Calculated properties

## amorphous HfO2 with a surface OH density of 6.7 nm⁻², F atom (bonded to S; F-S 1.57 Å; one of 2 alike) of intact adsorbed SF4, adsorbed at an areal density of 0.84/nm²
PBEsol ΔSCF on r2SCAN+rVV10 geometries results
remark: not checked against measurements; one small patch, and a learned potential made the glass; less sure, as electrons probably drifted into a level that the hole pulls down
F 1s core-electron binding-energy shift relative to molecular SF4 in the gas phase, F bound to S at 1.56 Å: -2.22 eV

## fluorite CaF2, La–F complex (La_{Ca}–F_{i}), charge 0, atom: F with 1 La at 2.42 Å, 8 F at 2.46 to 2.57 Å and 5 Ca at 2.67 to 2.80 Å, part of the defect
r2SCAN ΔSCF results
remark: such values missed their lab check, which had only other elements
F 1s core-level shift relative to the perfect crystal: -1.32 eV
initial-state F 1s binding-energy shift with respect to the pristine crystal: -1.04 eV
core-hole screening component of the fluorine 1s XPS chemical shift vs. the defect-free crystal: -0.28 eV